First-principles data

- interstitial hydrogen in low-density amorphous InGaZnO4 (4.75 g/cm³), Fermi level at the conduction band edge, relative to ½H2: r²SCAN (remark: a learned potential made the glass; not checked against measurements) standard deviation over samples of the lowest formation energy among all sites, charge +1 0.17 eV, between-sample standard deviation of the formation energy at the energetically most favorable site for charge -1, with the -1 state restricted to the hydride 0.10 eV
- an extra Ru atom in amorphous Nb2O5, mean over cells' lowest sites: r2SCAN+rVV10 on r2SCAN geometries (remark: not checked against measurements; a learned potential made the glass) trap level Et − Ev (+4/+3) 1.42 eV
- TaP (tantalum phosphide) (#109), freestanding 0.65 nm (112) film, asymmetric slab of 6 atomic layers, Ta-terminated top surface, T = 300 K, transport along [11-1]: RPBE on rescaled r2SCAN geometries (remark: not checked against measurements; functionals differ widely on its moments) ballistic electrical conductance per unit transverse length 2.76 G₀/nm, conductance per unit cross-section in the ballistic limit 0.325 ×10¹⁵ S/m², conductance per unit cross section relative to bulk in the ballistic limit 10.5, electrical conductivity normalized to the bulk value for the same constant relaxation time 4.93, percentage of ballistic conductance carried by majority-spin electrons 53 %
- regular As-As bond near the Al2O3/As-terminated In0.5Ga0.5As(001) interface, 1.2 Å into the In0.5Ga0.5As from interface 1, the upper As-terminated (001) face of In0.5Ga0.5As against Al2O3, total charge 0, reaction: among the atoms of As-As + H2, a step that breaks As-As and H-H and forms As-H and As-H: RPBE + transition-state theory with a kT/h prefactor (remark: one path at one site in one model; a more direct path may be much lower; not checked against measurements) log10 of the ZPE-corrected forward rate constant in s⁻¹ at 125 °C 0.8, log10 of the ZPE-corrected forward rate constant in s⁻¹ at 400 °C 6.0, common logarithm of the zero-point-corrected back-reaction rate in s⁻¹ at 125 °C 6.5, common logarithm of the zero-point-corrected back-reaction rate in s⁻¹ at 400 °C 9.4
- the reaction SiHN(CH3)2* → N(CH3)2* + SiH* on Si-terminated MnP-type RhSi(011) (axes b < a < c): RPBE//rev-vdW-DF2 barrier height from the adsorbed reactant to the transition state 0.36 eV
- ZrSi2 (Cmcm), Cu on Si's site, the 4c Si site whose nearest neighbor is Si at 2.60 Å: r2SCAN + defect scattering theory (remark: not checked against measurements) direction-averaged residual resistivity per atomic percent in the dilute limit 21.2 μΩ cm per at.%, dilute-limit defect resistivity per at.% for current along a 11.4 μΩ cm per at.%, b-axis residual resistivity per atomic percent in the dilute limit 44.3 μΩ cm per at.%, Δρ0,c per at.% in the dilute limit 8.02 μΩ cm per at.%
- adsorbate-free Ru(0001), Cl atom (bonded to Si) of intact adsorbed Si(nPr)Cl3, coverage 0.99 × 10¹⁴ cm⁻²: r2SCAN+rVV10 (remark: at best metastable, as a reacted form is lower) internuclear distance of the chlorine-silicon bond 2.04 angstrom, vertical distance above the highest heavy atom of the adsorbate-free surface 5.5 angstrom
- amorphous SiO2 surface with an OH density of 4.1 nm⁻², reaction O-SiHMe(OEt)* + H2O → O-SiHMe(OH)* + EtOH (co-reactant's ligand exchange; following O-H* + SiHMe(OEt)2 → O-SiHMe(OEt)* + EtOH; the grafted Si is bonded to one O of the surface), 1.45 nm² surface cell: rev-vdW-DF2//r2SCAN+rVV10 (remark: not checked against measurements; one patch of a glass that a learned potential made) E_ads of the unreacted molecule (negative = bound) -0.45 eV, reaction energy ΔE, separated reactants → separated products 0.27 eV, reaction energy ΔE, separated reactants → separated products, at the most favorable site found 0.21 eV, reaction energy from separated reactants to adsorbed products, before desorption -0.15 eV, ΔE_des of the gaseous product 0.42 eV